DFT results

formula & symmetry & case & functional & HSE06 ΔE_ads(S) [eV] \\
\hline
orthorhombic Tb2Te3 (terbium(III) telluride) & Fddd, #70 & (001) face & the study of adsorption in HSE06 (starting from r2SCAN+rVV10's structures) & -0.13 \\
tetragonal Cu3Ga5Nd2 & P-4m2, #115 & (112) face & the study of adsorption in HSE06 (starting from r2SCAN's structures) & -1.715 \\
orthorhombic BaCuLaTe3 & Pnma, #62 & (010) face & the study of adsorption in HSE06 (starting from r2SCAN+rVV10's structures) & -0.36 \\
orthorhombic AsCuPtS2 & Cmc2_1, #36 & (010) face & the study of adsorption in HSE06 (starting from r2SCAN's structures) & 0.89 \\
tetragonal Sc10Se19 & P4_2/n, #86 & (001) face & the study of adsorption in HSE06 (starting from r2SCAN+rVV10's structures) & -0.42 \\
triclinic Ag9Cu31 & P1, #1 & (001) face & the study of adsorption in HSE06 (starting from r2SCAN's structures) & -1.10 \\
orthorhombic InLa3Te6 & Pnnm, #58 & (010) face & the study of adsorption in HSE06 (starting from r2SCAN+rVV10's structures) & -0.84 \\
luzonite Ga0.75Al0.25As & - & (100) face & the study of adsorption in HSE06 (starting from r2SCAN's structures) & 0.21 \\